Computed values

SnSiGe2C4 (I212121) by HSE06 → energy of mixing from SiGeC2 and SnGeC2 in the P-4m2 structure 6.707 meV/atom